DFT results

| compound | system | method | remark | result |
|---|---|---|---|---|
| Al(C2H5)2Cl adsorbed on the Al-terminated NiAl(100) surface | - | rev-vdW-DF2 | some starts fell apart, so it may be short-lived | shortest Al_ads–Al_surf distance 2.51 Å; shortest C-Al distance (adsorbate C, surface Al) 2.14 Å; shortest Cl-Al distance (adsorbate Cl, surface Al) 2.36 Å; longest aluminum-carbon bond length in the adsorbate 2.30 Å; C–C bond distance in the adsorbate 1.54 Å; Al-Cl bond length of the adsorbed species 2.40 Å |
| AlH(iPr-amd) adsorbed on Al-terminated Ni2Al3(10-11) | iPr-amd: N,N'-diisopropylacetamidinate | rev-vdW-DF2 | - | shortest Al_ads–Al_surf distance 2.54 Å; shortest C-Al distance (adsorbate C, surface Al) 2.08 Å; shortest N-Al distance (adsorbate N, surface Al) 2.01 Å; Al-C bond length of the adsorbed species 2.50 Å; longest carbon-carbon bond length in the adsorbate 1.53 Å; Al-N bond length of the adsorbed species 1.97 Å |
| AlCl3 adsorbed on Al-terminated θ-CuAl2(001) precovered with 2.2 hfac per nm² | 1.83 nm² cell, hfac: hexafluoroacetylacetonate | rev-vdW-DF2 | the layer rearranges into a lower form than its reference; the search may have missed a lower arrangement of the layer | shortest Al_ads–Al_surf distance 2.59 Å; shortest Cl-Al distance (adsorbate Cl, surface Al) 2.29 Å; longest aluminum-chlorine bond length in the adsorbate 2.31 Å |
| Al(N(CH3)2)2I adsorbed on Al/Cu-terminated η2-CuAl(001) (axes b < c < a) | - | rev-vdW-DF2 | - | shortest Al_ads–Al_surf distance 2.56 Å; shortest N-Al distance (adsorbate N, surface Al) 2.01 Å; Al-N bond length of the adsorbed species 2.00 Å; C-N bond length of the adsorbed species 1.49 Å; Al-I bond length of the adsorbed species 2.60 Å |
| AlBr(CH3CH(CH2)CH3)2(ads) on Al-terminated ZrAl3(110) in the D0₂₃ structure | - | rev-vdW-DF2 | some starts fell apart, so it may be short-lived | shortest Al_ads–Al_surf distance 2.71 Å; shortest Al-Zr distance (adsorbate Al, surface Zr) 2.94 Å; shortest Br-Al distance (adsorbate Br, surface Al) 2.49 Å; shortest C-Al distance (adsorbate C, surface Al) 2.31 Å; Al-Br bond length of the adsorbed species 2.77 Å; longest aluminum-carbon bond length in the adsorbate 2.17 Å |